compound	space group	system	method	remark	result
Fe5 Ni2 Pt3	P4/mmm, No. 123	-	rMS-RPBEl	-	mean density of states in a window of roughly ±0.4 eV centred on E$_{F}$ 0.676 states/eV per atom; spin polarization near E$_{F}$ -46.36 %; maximum atom-resolved spin moment 2.979 μ_B
Hf2SSe3	P2/m	Br substituting for S, 1 in 4	rev-vdW-DF2	doubtful: it includes the strain energy of another functional's geometry	substitution energy E$_{sub}$ 0.35 eV